Simulation summary

We ran r2SCAN+rVV10 on PbHgNpCl6 in P-31c and found that its valence band effective density of states Nv at room temperature is 1.2e+20 cm⁻³, its separation of the two highest valence bands in the VBM spin channel is 0.00 eV and its energy separation between the spin-up and spin-down valence-band maxima is 0.05 eV. When rhombohedral Cr2VMoO6 in R3 is calculated with r2SCAN+U, the valence band effective density of states Nv at room temperature is 1e+21 cm⁻³, the separation of the two highest valence bands in the VBM spin channel is 0.02 eV and the energy separation between the spin-up and spin-down valence-band maxima is 1.10 eV.